Computed values

crystal; space group; theory; result
MnNi5; P-62m; r²SCAN; m(Mn) 3.52 μB
RhNi9Cr2; P4/mmm; r²SCAN; "m(Cr) 2.70 μB; m(Rh) 0.98 μB"
VZr11O24; P1; r²SCAN+U; m(V) 0.76 μB
RuGdSi; P4/nmm; r²SCAN; m(Gd) 7.23 μB
AuCr4Se8; F-43m; r²SCAN; "m(Au) -0.10 μB; m(Cr) 2.79 μB"
CdNaK2F6; P2_1/c; r²SCAN; m(Cd) 0.21 μB
V2CrAlO6; R3; r²SCAN+U; m(Cr) -2.35 μB
AgV2Cl8; C2/m; r²SCAN+U+rVV10; "m(Ag) -0.07 μB; m(V) 1.37 μB"
Al2Pt2Co2MnTi; P-4m2; r²SCAN; "m(Ti) -0.09 μB; m(Mn) 3.77 μB; m(Co) 1.58 μB; m(Pt) 0.22 μB"
NiSc6Se2; P-62m; r²SCAN; m(Ni) 0.09 μB
SrCrNiAs2; I-4m2; r²SCAN; "m(Cr) 2.69 μB; m(Ni) -0.65 μB; m(As) -0.15 μB"
PdNi2Te4; Fd-3m; r²SCAN; m(Ni) 0.19 μB